First-principles data

beta-Si3N4 [P63/m], Hg on Si's site, charge 0, spin 1, about Cs symmetry, nucleus: N with 2 Si at 1.65 to 1.67 Å and 1 Hg at 2.04 Å, 3.45 Å from the atom with the most spin, mean of 2 alike
functional: PBEsol on HSE06 geometries
¹⁴N isotropic hyperfine coupling constant: 1.43 MHz
¹⁴N anisotropic hyperfine constant b (A∥ = a + 2b): 2.34 MHz
¹⁴N quadrupole coupling constant e²qQ/h: -1.72 MHz
net spin within the atom's Voronoi cell: 0.103 electrons

Th GB diffusion, Σ5 (001) twist boundary in fcc Ir
functional: PBEsol
remark: the same calculation in r2SCAN missed its lab check
activation enthalpy of diffusion in the [310] direction, including any defect formation enthalpy: 4.65 eV
activation enthalpy of diffusion in the [-130] direction, including any defect formation enthalpy: 4.65 eV
minimum activation energy over directions, referenced to bulk diffusion: 1.27 eV
lowest grain-boundary diffusion activation energy relative to bulk, including the segregation energy: -2.18 eV

layered hexagonal (held flat) GaN with Mg on 16.7% of the cation sites and Zr on 16.7% of the cation sites, clamped to the wurtzite phase's (0001) plane at +2% biaxial strain, one quasi-random Ga32Mg8Zr8N48 cell
functional: HSE06 on r2SCAN+rVV10 geometries
remark: not checked against measurements
anion-aligned VBM shift from the wurtzite film: 0.49 eV
lowest unoccupied level with respect to that of the wurtzite film, using the anions for alignment: 0.07 eV

a-In–Ga–Zn–O with cation ratio In:Ga:Zn = 1:4:1, Ga atom (bonded to 4 O at 1.83 to 1.87 Å) (the 2nd highest in coupling of 3 such), quenched sample no. 6, free of defects
functional: r2SCAN with semicore states
remark: such values missed their lab check; a learned potential made the glass
⁷¹Ga quadrupolar coupling constant C_Q: -15.8 MHz

amorphous La2Hf2O7, reaction La-O + NH3 → La-NH2 + H-O of one molecule with one La-O bond, at one 2.55 Å bond picked as typical, with the attacked La bonded to 8 O, and the leaving O to 1 Hf and 3 La at angles of 90°, 102° and 103° to the bond
functional: r2SCAN+rVV10
remark: a learned potential made the glass; other bonds change too; the energy may include a settling of the glass; a higher saddle may lie on the way
ZPE correction to the barrier measured from the separated reactants (free gas and empty glass): 0.03 eV

amorphous InZnO_x (In/Zn = 2/1), In atom (bonded to 5 O at 2.08 to 2.26 Å), quenched sample no. 4, free of defects
functional: LAK on r2SCAN geometries
remark: such values missed their lab check, which had only other elements; a learned potential made the glass
¹¹⁵In quadrupole coupling C_Q (eQV_zz/h): 159 MHz

C on O's site with added H near the interface of amorphous Al2O3 on β-Ga2O3(-201), 0.8 Å into the β-Ga2O3 from interface 1
functional: r2SCAN
remark: one site in one model; includes a wider rearrangement of the stack; the passivant doesn't stay bonded at the defect; an unsure charge correction; not checked against measurements
binding energy (positive if bound) relative to interstitial H 4.3 Å into the β-Ga2O3 (Fermi level at mid-gap of β-Ga2O3): -0.16 eV

4H-SiC, sulfur–fluorine complex (S_C–F_i), 4H polytype, charge -1, on the C site with 4 Si at 1.88 to 1.90 Å, atom: Si with 3 C at 1.85 to 1.86 Å, 1 S at 2.30 Å and 3 Si at 2.53 to 2.55 Å, 2.3 Å from the defect
functional: HSE06 ΔSCF on r2SCAN geometries
remark: such values missed their lab check; the frozen core may make Si's shifts 10 to 20% too large
Si 2p core-level shift relative to the same site in the perfect crystal: -1.27 eV
Si 2p core-level binding energy shift relative to the average over Si sites in the perfect crystal: -1.29 eV

zinc-blende GaAs [#216], silicon–vacancy complex (SiAs–VAs), charge +1, spin 1/2, about Cs symmetry, nucleus: Ga with 3 As at 2.45 to 2.46 Å, with the most spin
functional: r2SCAN on HSE06 geometries
remark: this charge is never the stable one; the isotropic part lacks core polarization; in a test radical the isotropic part was over 25% off the all-electron value
isotropic hyperfine parameter a(⁶⁹Ga): 746 MHz
⁶⁹Ga anisotropic hyperfine parameter b (A∥ = a + 2b): 71.2 MHz

Ba,Ta-codoped polar orthorhombic HfO2 (Pca2₁) with 3.12% Ba and 6.25% Ta on the cation sites, stress-free, Hf29Ta2BaO64 SQS supercell, one configuration
functional: HSE06
remark: not checked against measurements
computed bandgap energy (counting any defect levels): 5.08 eV

vapor-phase conversion of HfH2(CH3O)2 and BH3 into HfH3(CH3O) and BH2OCH3 by exchange of ligands
functional: collision-limit rate theory on ωB97M-V//ωB97X-D3(BJ)
remark: not checked against measurements; no saddle was found, and the real rate may be far lower; the pair may be trapped as a complex
log₁₀ of an upper limit to the reaction efficiency per collision at 100 °C in the high-pressure limit: -7.1
log₁₀ of an upper limit to the reaction efficiency per collision at 200 °C in the high-pressure limit: -5.6
log₁₀ of an upper limit to the reaction efficiency per collision at 300 °C in the high-pressure limit: -4.7
log₁₀ of an upper limit to the reaction efficiency per collision at 400 °C in the high-pressure limit: -4.0

C [#227], germanium–carbon complex (Ge_C–C_i), charge -2, Cs symmetry, further mode above the host's phonon bands: the 3rd highest of 3 calculated, largest on a C with 4 C as neighbours
functional: r2SCAN
remark: the defect has a further local mode, which wasn't calculated
harmonic vibrational frequency: 1403 cm-1

oxidation of the Si–H bond in the silicon cluster model SiH(SiH3)(OH)–H by peracetic acid in water, stepwise oxidative pathway, 1 M etchant, 3 added explicit waters
functional: LC-ωPBE-D3(BJ)/SMD//B3LYP-D4
remark: this method missed its lab check; in ωB97M-V/SMD it lies below a neighboring minimum, so is no barrier from that side
Gibbs free energy of the first transition state (Si-O bond formation and 2 H transfers) relative to the separated reactants at 25 °C: 66.4 kJ mol⁻¹

amorphous InGa3Zn2O8 capped with amorphous HfO2, Hf atom (bonded to 6 O at 1.98 to 2.37 Å; 5.6 Å from the defect's centre; 1.3 Å into the amorphous HfO2 from the interface) at an O vacancy with added H (charge +3; 4.2 Å into the amorphous InGa3Zn2O8 from the interface) in a stack
functional: r2SCAN ΔSCF on HSE06 geometries
remark: atoms' shifts narrowly missed their lab check; one small model of the interface; includes a wider rearrangement of the stack; atoms move off their sites; the passivant doesn't stay bonded at the defect; the frozen core made Hf's shifts 21% too large in test molecules
defect-induced shift in the Hf 4f binding energy of the same atom: 0.41 eV

amorphous-phase Ta3N5, reaction Ta-N + NH3 → Ta-NH2 + H-N of one molecule with one Ta-N bond, for one 1.97 Å Ta–N bond chosen for its low-energy transition state, attacked Ta coordinated by 5 N, leaving N by 3 Ta, Ta–N–Ta angles 100° and 135° to that bond
functional: r2SCAN+rVV10
remark: this method missed its lab check on reaction energies; a learned potential made the glass; other bonds change too; the search is unsure in glasses with a metal; the attacked bond doesn't fully break
overall reaction energy from the free gas molecule and guest-free glass to the product (negative if downhill): -0.26 eV

amorphous SnO2, one triplet O2 molecule, at one cell's lowest site, centred 2.3 Å from the nearest atom of the undisturbed glass, closest contact O to O 2.39 Å
functional: PBE0-D3(BJ) on r2SCAN+rVV10 geometries
remark: not checked against measurements; a learned potential made the glass; the search can miss sites where the gas takes an electron or reacts
gas insertion energy E_ins (w.r.t. the free gas, negative for binding): 0.97 eV

splitting of CHC(C)NCCHN* into CHC(C)N* + CCHN* on the mixed cobalt/silicon-terminated CoSi2(110) surface
functional: optB88-vdW//rev-vdW-DF2
remark: not checked against measurements
reaction energy E_rxn, non-interacting separate adsorbates: -1.17 eV

Si₃≡C• centre near the nitrided SiO2/4H-SiC interfaces on the polar faces, 0.9 Å into the 4H-SiC from interface 2, the C face, (000-1), of 4H-SiC against nitrided SiO2, total charge 0, reaction: C-H + H′2 → C-H′ + HH′
functional: RPBE + transition-state theory with a kT/h prefactor
remark: one path at one site in one model; the same calculation in HSE06 missed its lab check
log10 of the ZPE-corrected forward rate constant in s⁻¹ at 125 °C: -14.7
log10 of the ZPE-corrected forward rate constant in s⁻¹ at 400 °C: -3.2
log10 k_−1 (k_−1 in s⁻¹, reverse step, ZPE-corrected) at 125 °C: -14.7
log10 k_−1 (k_−1 in s⁻¹, reverse step, ZPE-corrected) at 400 °C: -3.2

alpha-Al2O3, osmium at the aluminum position (OsAl), charge 0, spin 1/2, about C3 symmetry, nucleus: Os with 6 O at 2.02 to 2.04 Å, part of the defect and with the most spin
functional: DD-PBE0 on HSE06 geometries
remark: transition-metal guests' couplings missed their lab check; the orbital term is left out, and may be large; the isotropic part lacks core polarization
¹⁸⁹Os anisotropic hyperfine parameter b (A∥ = a + 2b): 79.3 MHz

InGaZnO4 in a low-density amorphous state at 4.75 g/cm³, O atom (neighbours Ga at 1.88 Å (which has 4 O), Ga at 1.91 Å (4 O), In at 2.29 Å (5 O); 2.28 Å from the defect) at an O vacancy (charge +2; the missing O was bonded to 2 In and 1 Ga; nearest metals In at 1.9 Å, In at 2.5 Å, Ga at 2.7 Å, Ga at 3.4 Å and In at 3.8 Å), spectrum broadened by 1 eV, photon energies calibrated using the experimental ZnO peak
functional: r2SCAN with half a core hole
remark: such values missed their lab check; a learned potential made the glass
photon energy at which the O K-edge absorption cross section first reaches 0.25 Mb: 531.55 eV
spectral centroid Ec of the oxygen K-edge absorption in the range 528 to 548 eV: 538.35 eV
X-ray absorption peak energy Ep (O K edge, 1st of 2 peaks): 534.3 eV
energy of the 2nd of 2 maxima in the oxygen K-edge X-ray absorption spectrum: 537.7 eV

α-cristobalite SiO2(101) with 4.9 single silanols per nm², reaction O-Zr(C5H5)(OH)2* + H2O → O-Zr(OH)3* + CpH (co-reactant's ligand exchange; following O-H* + ZrCp(NMe2)3 → O-Zr(C5H5)(NMe2)2* + HNMe2 and then O-Zr(C5H5)(NMe2)2* + H2O → O-Zr(C5H5)(NMe2)(OH)* + HNMe2 and then O-Zr(C5H5)(NMe2)(OH)* + H2O → O-Zr(C5H5)(OH)2* + HNMe2; the grafted Zr is bonded to one O of the surface), 1.63 nm² cell
functional: transition-state theory on HSE06-D3(BJ)//r2SCAN+rVV10
remark: r2SCAN+rVV10 missed its lab check on barriers; a higher saddle may lie on the way; a lower path may exist
log10 of the pseudo-first-order rate constant (s⁻¹) for reaction of a free site with the gas at 1 Torr and 100 °C: -3.6
log10 of the pseudo-first-order rate constant (s⁻¹) for reaction of a free site with the gas at 1 Torr and 200 °C: -2.4
log10 of the pseudo-first-order rate constant (s⁻¹) for reaction of a free site with the gas at 1 Torr and 300 °C: -1.6
log10 of the pseudo-first-order rate constant (s⁻¹) for reaction of a free site with the gas at 1 Torr and 400 °C: -1.0
log10(kf/s⁻¹) at 100 °C starting from the adsorbed pre-reaction complex: -1.0
log10(kf/s⁻¹) at 200 °C starting from the adsorbed pre-reaction complex: 2.0

bare Si(100), with buckled dimers (p(2×2)), one impact of a neutral 25 eV Ar atom, incident at 30° from the normal, on a line that passes 0.69 Å from Si at the top and 1.27 Å from Si 1.4 Å below the top, slab at 0 K, depths below the host's highest atom, negative above it
functional: r2SCAN molecular dynamics
remark: one trajectory, not a mean
potential energy gained by the system at time 51.6 fs: 8.26 eV
potential energy gained by the system at time 80.2 fs: 10.66 eV
potential energy gained by the system at time 143.5 fs: 16.96 eV
potential energy gained by the system at time 212.5 fs: 15.10 eV
potential energy gained by the system at time 260.5 fs: 13.80 eV
potential energy gained by the system at time 302.5 fs: 12.25 eV

O vacancy near the interface of an amorphous HfO2 layer on a MoS2 monolayer, 6.1 Å into the amorphous HfO2 from interface 1, total charge +2, reaction: H in the O vacancy + H on a nearby anion → the vacancy + H2
functional: HISS
remark: one path at one site in one model; the reactants have a lower arrangement; the products have a lower arrangement; not checked against measurements
EFS − EIS: 0.35 eV

reaction WO2Cl2* → WO2Cl* + Cl* on Si-terminated tetragonal WSi2(112) precovered with 4.0 N(CH3)2 per nm², slab area 1.24 × 10⁻¹⁴ cm² per cell
functional: r2SCAN+rVV10//rev-vdW-DF2
remark: the same calculation in rev-vdW-DF2 missed its lab check on clean surfaces' barriers; the surface itself rearranges; the layer rearranges into a higher form than its reference, and a lower one may exist; the saddle has no imaginary mode on a rigid slab
activation energy (Ea) relative to the adsorbed reactant state: 0.81 eV